Calculated properties

* Tl2SeI4 (I4/mmm): PET-OMAD-S (machine-learned potential) volume 38.5 Å³ per atom
* tetragonal TaNaAs2 (I-42d, tetragonal): DFT (PBEsol) volume 28.9 Å³ per atom
* triclinic Cd2GeSiAsP3 (P1, triclinic): DFT (PBEsol) volume 22.2 Å³ per atom
* rhombohedral SnBi2SrO6 (R3, rhombohedral), pressurized to 4 GPa: PBEsol+D3 volume 14.6 Å³ per atom
* tetragonal Al3Ni2Ti (P4/mmm, tetragonal): OFR2 volume 13.0 Å³ per atom
* Ba3Ga3Ge2SbO14 (P321): DFT (PBEsol) volume 14.5 Å³ per atom
* Ba2MgF6 (I4/mmm), +0.75% biaxial strain in the (001) plane: DFT (PBEsol) volume 14.7 Å³ per atom
* tetragonal In2S2Te (I41md, tetragonal): PET-MAD-S 1.6 (machine-learned potential) volume 31.8 Å³ per atom
* monoclinic WCs2O2S2 (C2/c, monoclinic), biaxial ε∥ = -2.25%, (001) plane: r²SCAN+rVV10+SOC volume 26.8 Å³ per atom
* NaAuC2 (P4/mmm): PET-OMat-S (machine-learned potential) volume 18.9 Å³ per atom
* Cd2HgBeS4 (Pmm2): r²SCAN0+SOC volume 21.9 Å³ per atom
* CsSiS3 (P-1), -0.75% uniaxial strain along [100]: DFT (PBEsol) volume 27.3 Å³ per atom
* tetragonal HfBa2S2Te2 (I4/mmm, tetragonal): r2SCAN meta-GGA (remark: doubtful) volume 31.4 Å³ per atom
* orthorhombic MoTaGe2Si2 (Amm2, orthorhombic): r²SCAN+SOC volume 14.7 Å³ per atom
* cubic TaRbF3 (Pm-3m, cubic): PET-OMat-S (machine-learned potential) volume 17.4 Å³ per atom
* tetragonal MgBeGe2As4 (I-42m, tetragonal): r2SCAN meta-GGA volume 22.1 Å³ per atom